DFT results

Calculations on O<sub>4</sub>ReTi in No. 12 with DFT-r2SCAN yield a highest magnetic moment on any atom of 0.78 μ_B, a μ<sub>0M</sub> of 0.00 T and an E(lowest non-FM order) − E(FM) of -117 meV per magnetic atom.

With DFT-PBE, we obtain for YFe6Co6 in Immm a highest magnetic moment on any atom of 2.58 μ_B, a μ<sub>0M</sub> of 1.71 T, a spin polarization ratio at the Fermi energy (absolute value) of 65 % and an E(lowest non-FM order) − E(FM) of 122 meV per magnetic atom.

With r2SCAN+U, we obtain for Mn2VO4 in Imma a highest magnetic moment on any atom of 4.10 μ_B, a μ<sub>0M</sub> of 0.00 T and an E(lowest non-FM order) − E(FM) of -8 meV per magnetic atom.

With r2SCAN+U+rVV10, we obtain for MgMnWBr7 in P2/c, no. 13 a highest magnetic moment on any atom of 4.55 μ_B, a μ<sub>0M</sub> of 0.00 T and an E(lowest non-FM order) − E(FM) of -88 meV per magnetic atom.

Calculations on H<sub>3</sub>NiO<sub>3</sub> in No. 146 with r2SCAN+U+rVV10 yield a highest magnetic moment on any atom of 1.60 μ_B, a μ<sub>0M</sub> of 0.24 T and an E(lowest non-FM order) − E(FM) of 9 meV per magnetic atom.

Calculations on Ca<sub>2</sub>HfMoO<sub>6</sub> in No. 14 with r2SCAN+U yield a highest magnetic moment on any atom of 1.11 μ_B, a μ<sub>0M</sub> of 0.00 T and an E(lowest non-FM order) − E(FM) of -2 meV per magnetic atom.

Calculations on F<sub>2</sub>IrO<sub>2</sub> in No. 14 with DFT-r2SCAN yield a highest magnetic moment on any atom of 0.74 μ_B, a μ<sub>0M</sub> of 0.00 T, a spin polarization ratio at the Fermi energy (absolute value) of 0.0 % and an E(lowest non-FM order) − E(FM) of -41 meV per magnetic atom.

With DFT-PBE, we obtain for Fe<sub>2</sub>Hf<sub>3</sub>O<sub>13</sub>Ta<sub>2</sub> in No. 1 a highest magnetic moment on any atom of 3.18 μ_B, a μ<sub>0M</sub> of 0.00 T and an E(lowest non-FM order) − E(FM) of -40 meV per magnetic atom.